Within r²SCAN, Ru [Fm-3m] (in shear on (110) along [1-10], other stresses relaxed) (remark: past the first instability in r2SCAN) is found to have a volume change (at 14% shear strain) of 0.7 %, a volume change (at 17.5% shear strain) of 1.1 %, a volume change (at 21% shear strain) of 1.5 %, a volume change (at 24.5% shear strain) of 2.1 %, a volume change (at 26.4% shear strain) of 2.3 % and a volume change (at 28% shear strain) of 2.6 %.
NiSi2 [Fm-3m] (fluorite-type structure, in tension along [110], other stresses relaxed) was studied in r²SCAN, where its volume change (at 1% tensile strain) equals 0.3 %, its volume change (at 2.5% tensile strain) equals 0.8 %, its volume change (at 5% tensile strain) equals 1.5 %, its volume change (at 7.5% tensile strain) equals 2.3 %, its volume change (at 10% tensile strain) equals 3.6 % and its volume change (at 12.5% tensile strain) equals 5.0 %.
ZrO₂ [Pca2₁] (polar orthorhombic, axes b < c < a, shear on the (001) plane along [010], other stress components relaxed) was studied in r²SCAN, where its volume change (at 1.4% shear strain) equals 0.0 %, its volume change (at 3.5% shear strain) equals 0.1 %, its volume change (at 5.2% shear strain) equals 0.1 %, its volume change (at 6.1% shear strain) equals 0.1 %, its volume change (at 7% shear strain) equals 0.2 % and its volume change (at 8.8% shear strain) equals 0.3 %.